First-principles data

1. LiBF4 (Cmcm): DD-r²SCANH bandgap difference (lowest direct − fundamental, DD-r2SCANH) 0.01 eV
2. TlSbP2Se6 (P21): DD-r²SCANH with spin-orbit coupling bandgap difference (lowest direct − fundamental, DD-r2SCANH) 0.05 eV
3. AlP3O9 (R32): DD-r²SCANH bandgap difference (lowest direct − fundamental, DD-r2SCANH) 0.01 eV
4. NaLiPb2F6 (Fm-3m): DD-r²SCANH with spin-orbit coupling bandgap difference (lowest direct − fundamental, DD-r2SCANH) 0.00 eV
5. LiGaSi2O6 (C2/c): DD-r²SCANH with spin-orbit coupling bandgap difference (lowest direct − fundamental, DD-r2SCANH) 0.16 eV
6. MgSn2F6 (R3): DD-r²SCANH with spin-orbit coupling bandgap difference (lowest direct − fundamental, DD-r2SCANH) 0.00 eV
7. Y(OH)F2·H2O (Pnma): DD-r²SCANH with spin-orbit coupling bandgap difference (lowest direct − fundamental, DD-r2SCANH) 0.00 eV
8. LiAlO2 (I-42d): DD-r²SCANH bandgap difference (lowest direct − fundamental, DD-r2SCANH) 0.18 eV